Task: estimate the DFT-LDA result for the (100) surface of K2PtSb2 in Cmcm (6.9 Å film) (remark: doubtful: it includes the strain energy of another functional's geometry).
Answer: surface energy 0.2 J/m2

Q: What does DFT (r2SCAN) give for a slab model of the (110) surface of Sr2Sn2Bi (about 9 Å thick, orientation given in the ordered crystal's axes, with germanium in place of the outermost tin)?
A: The work function is 3.0 eV.

Task: estimate the WC result for Sn4P7N in R3.
Answer: density of states within about 0.4 eV of the Fermi level 0.260 states/eV per atom

Task: estimate the DFT (PBEsol) result for RbTlTaSBr5 in Imm2.
Answer: energy of mixing from Tl2TaSBr5 and Rb2TaSBr5 in the I4mm structure 1.713 meV/atom